Computed values

1. clean W(110), one impact of a neutral 50 eV Ar atom, target at 0 K, bombarded at 30° to the normal, line of incidence 1.73 and 0.96 Å from two W atoms in the top surface plane, depth zero at the highest host atom, negative on the vacuum side: r2SCAN molecular dynamics (remark: one trajectory, not a mean) E_kin of the projectile at 0.8 fs 50.02 eV, E_kin of the projectile at 5 fs 50.00 eV, E_kin of the projectile at 9.2 fs 49.87 eV, E_kin of the projectile at 13.4 fs 49.34 eV, E_kin of the projectile at 17.6 fs 48.04 eV, E_kin of the projectile at 21.9 fs 44.04 eV
2. zinc-blende GeSi [F-43m], Ge-site Cr, ordered structure, charge state -1, 3 unpaired electrons: r2SCAN (remark: rough, as its electronic state depends on the k-points) off-center displacement of Cr 0.12 angstrom
3. bare β-Ga2O3(010), surface Ga atom (bonded to H and 3 O; 0.1 Å above the adsorbate-free surface's top heavy atom) beside reacted GeH4 (split into GeH3 (on O) and H (on Ga)), coverage 0.73 per nm²: r2SCAN on r2SCAN+rVV10 geometries (remark: the surface is metastable, as it has a lower form; other products may be lower) net Bader charge of the gallium atom in the ground state 1.63 e, final-state Bader charge of Ga, including the core-hole charge 2.02 e
4. Ga on Ti's site in amorphous TiB2, mean over sites: PBEsol on r2SCAN geometries (remark: not checked against measurements; a learned potential made the glass) substitution energy relative to bulk Ga and bulk Ti 2.81 eV
5. N adatom on Zn(0001): PBEsol (remark: the same calculation in r2SCAN+rVV10 missed its lab check on barriers) hopping diffusion barrier E_hop along the lowest-barrier direction 0.545 eV
6. ceria (CeO2), Ce-site Ti: HSE06 (remark: a further charge may be stable; this method missed its lab check) highest stable charge state 3 e
7. 2D Al2O3 monolayer of the α-In2Se3 structure type, in a form with sixfold metals and the middle anion off-centre, on its own relaxed lattice: PBEsol (remark: not checked against measurements) relative energy with respect to the polar structure -113.15 meV per 5-atom cell
8. anatase TiO2 (I41/amd) with Si on 3.12% of the Ti sites (9.1×10²⁰ cm⁻³), periodic array of neutral dopants, at the undoped r2SCAN lattice, no spin-orbit coupling: TASK on r2SCAN geometries (remark: not checked against measurements) zone-folding-corrected conduction-band group velocity relative to the undoped band's, at the Fermi level that one electron per dopant would give 0.97, spectral weight retained by the unfolded CB at the energy that one electron per dopant would fill it to 91 %, fraction of conduction-band weight on silicon at the level one electron per dopant would fill to 0.0 %, projected weight of the undoped conduction band on the atom to be replaced, at the level one electron per dopant would reach 3.0 %
9. an extra Zr atom in amorphous Si3N4, charge +2, mean over cells' lowest sites: r2SCAN (remark: this method missed its lab check; a learned potential made the glass; the guest binds to a flaw of the glass in some cells) distance from Zr to its nearest neighbor 2.10 angstrom
10. initially clean Rh(111) after adsorption of 1.3 F atoms per nm², 0.75 nm² supercell: r2SCAN+rVV10 (remark: its electronic state is in doubt; r2SCAN+rVV10's magnetism here may be an artefact; this method missed its lab check on level shifts) WF 5.47 eV, ΔΦ relative to the unmodified surface 0.23 eV
11. second TS in the aqueous Si-O bond-breaking reaction between H3PO4 and the Si(OH)F2-OSiH3 cluster model of SiO2, no further explicit waters, etchant at 1 mol/L, associative path; at this point: H transfer: ωB97M-V/SMD//B3LYP-D4 Wiberg index of the scissile Si–O bond to the leaving group 0.48, partial charge on the central Si from IAO population analysis 1.99 e, IAO partial charge of the leaving oxygen atom -0.94 e
12. non-crystalline In-Zn oxide of metal composition In:Zn = 5:1, O atom (of a hydroxyl; neighbours In at 2.09 Å (which has 5 O), In at 2.16 Å (6 O); H at 0.978 Å; 0.98 Å from the defect) at an O vacancy holding two H (charge +2; as one H on metal and a hydroxyl; the missing O was bonded to 2 In and 1 Zn; nearest metals Zn at 1.8 Å, In at 2.2 Å, In at 2.5 Å, In at 3.4 Å and In at 3.4 Å): r2SCAN ΔSCF (remark: a learned potential made the glass; without the cell's charged background, about 0.2 eV higher per unit of positive charge) ΔBE(O 1s) relative to the O mean in the defect-free film 1.71 eV
13. non-crystalline In-Zn oxide of metal composition In:Zn = 2:1, O atom (neighbours In at 2.01 Å (which has 5 O), In at 2.08 Å (5 O), In at 2.13 Å (6 O); 3.47 Å from the defect) at an O vacancy holding one H (charge +1; as H on metal; the missing O was bonded to 2 In and 1 Zn; nearest metals Zn at 1.8 Å, In at 2.1 Å, In at 2.6 Å, In at 3.7 Å and Zn at 3.8 Å): LAK ΔSCF on r2SCAN geometries (remark: not checked against measurements; a learned potential made the glass; includes a lasting rearrangement of the glass; without the cell's charged background, about 0.2 eV higher per unit of positive charge) ΔBE(O 1s) relative to the O mean in the defect-free film 0.03 eV
14. hexagonal La2O3 [P-3m1], Hf on La's site next to a vacancy of O, charge -3, spin 1, on the O site with 4 La at a mean 2.39 Å, about Cs symmetry, nucleus: La with 6 O at 2.38 to 3.01 Å, with the most spin: PBEsol on HSE06 geometries (remark: the ground state is unsure) atomic spin population (Voronoi partitioning) 0.347 electrons
15. nitrogen interstitial in the subsurface region of Cu(100), weakest-bound of 3 N_ads per cell (5.1 nm⁻²) taken to its lowest-energy site with depth between 2.15 and 4.3 Å, the rest remaining N_ads: RPBE on rescaled rev-vdW-DF2 geometries (remark: the same calculation in rev-vdW-DF2 missed its lab check on pure metals; reference state: metastable, as a structure with two adatoms bonded lies lower) relative energy vs. surface N 1.20 eV
16. rhombohedral perovskite LaAlO3, Al-site In, chemical potentials referenced to the elemental phases: rev-vdW-DF2 with HSE06 band edges (remark: not checked against measurements) defect formation enthalpy with the Fermi energy at midgap 5.78 eV, thermodynamically stable charge state at EF = E_VBM + Eg/2 0.00 e